Calculated properties

According to PBEsol ΔSCF on r²SCAN geometries, a complex of an aluminum-site vacancy and a silicon-for-aluminum substitution in B3 AlAs (charge -2, atom: As with 1 Si at 2.33 Å and 2 Al at 2.46 Å, 2.3 Å from the defect) (remark: such values missed their lab check; one k-point can split like atoms by about 0.3 eV) has an As 3d XPS chemical shift relative to the defect-free host of -0.81 eV. At the r²SCAN ΔSCF on HSE06 geometries level, an As atom (bonded to 1 Ga at 2.45 Å, 1 Al at 2.66 Å and 1 In at 2.67 Å; 1.6 Å from the defect's centre; 0.7 Å into the In0.5Ga0.5As from the interface) at an As dangling bond (backed by one Al, one Ga and one In) with added F (charge -1; spin moment 1 μB; 0.3 Å into the In0.5Ga0.5As from the interface) in a stack of Al2O3/In0.5Ga0.5As(001) stack (As-terminated substrate) (remark: atoms' shifts narrowly missed their lab check; one small model of the interface; the alloy is an ordered stand-in; the mean of any spin-split line; the passivant doesn't stay bonded at the defect; the defect has rebonded away from its first site) shows an E_B(As 3d, with defect) − E_B(As 3d, same atom without defect) of -1.52 eV. According to r²SCAN ΔSCF, a complex of hydrogen in an interstitial position and a beryllium-for-gallium substitution in CuAu-type InGaAs2 (In and Ga in alternate (001) planes (the real alloy is mostly random), charge 0, atom: As with 1 H at 1.53 Å, 1 Ga at 2.47 Å and 2 In at 2.64 Å, 1.5 Å from the defect) (remark: such values missed their lab check; one k-point can split like atoms by about 0.3 eV) has an As 3d XPS chemical shift relative to the defect-free host of 0.53 eV, an initial-state As 3d binding-energy shift with respect to the pristine crystal of 0.36 eV and a final-state term of the As 3d CLS (referenced to the defect-free bulk) of 0.17 eV.